ordered LaIn₀.₅Ga₀.₅(1 1 0) surface (space group Fm3̄m), 16.2 Å thick film / r²SCAN+D3(BJ)-ATM / work function Φ: 2.92 eV
GaScY(1 0 0) surface (space group P4/nmm), 12.7 Å thick film / HSEsol (remark: doubtful: it includes the strain energy of another functional's geometry) / surface formation energy: 1.35 J/m2
ordered Cd₀.₅Zn₁.₅SiO₄ (space group Imm2), tin at the silicon position (Sn_{Si}), site fraction 1/4 / r2SCAN meta-GGA (remark: doubtful) / ΔE_sub: 3.05 eV
BaPtGa (space group P4/nmm), (100) surface, 4.6 Å film / HSE12s / work function Φ: 1.99 eV
Mo₄WNb₂(1 0 0) surface (space group Fmm2), 6.3 Å thick film / HISS / electronic DOS in a window of about ±0.2 eV centered on the Fermi energy: 0.735 states/eV per atom
KHoS2 (space group R-3m), (11-20) surface, 8.0 Å film / DFT (PBEsol) (remark: not the ground state) / mean distance to the closest neighbouring atom: 2.732 Å / slab thickness between the outermost nuclei: 6.276 Å / minimum atomic pair distance r_min: 2.565 Å
Zr2Pd2Ag2InAl (space group P-4m2), neutral In-on-Pd antisite, 32-atom cell, from the pure elements / r2SCAN meta-GGA / formation energy: 1.58 eV
BaCuO2 (space group P4/mmm), neutral Ba vacancy, 32-atom cell / r2SCAN meta-GGA / average outward displacement of the defect's nearest neighbors: 0.109 Å / max. displacement of host atoms: 0.112 Å
Ag₃Au₂Mg₂(1 0 0) surface (space group C2/m), 8.8 Å thick film / MS0 (remark: doubtful: it includes the strain energy of another functional's geometry) / surface formation energy: 1.19 J/m2
HfCuP₂ (space group P4/nmm), cobalt at the copper position (Co_{Cu}), site fraction 1/8 / r2SCAN meta-GGA / lattice parameter a: 3.576 Å / c: 9.172 Å / mean distance between the dopant and its 8 nearest neighbours: 2.441 Å / lattice volume change on a per-atom basis: -0.952 %
Sn₄Au₂Ni (space group C2/m) / DFT (PBEsol) / electronic DOS in a window of about ±0.2 eV centered on the Fermi energy: 0.379 states/eV per atom / G_Hill: 32.00 GPa / modulus of elasticity (Hill average): 85.48 GPa / Poisson's ratio (Hill): 0.336 / polycrystalline longitudinal elastic wave velocity v_l: 3.548 km s⁻¹ / speed of sound (shear waves, polycrystal): 1.765 km s⁻¹
V5S8 (space group C2/m), Mg substituting for V (site 1 of 3), 1 in 10 / r2SCAN meta-GGA / electronic DOS in a window of about ±0.4 eV centered on the Fermi energy: 0.335 states/eV per atom / spin polarisation near the Fermi level: 96.68 % / net spin magnetic moment per cell: 15 μ_B / largest atomic spin magnetic moment: 1.921 μ_B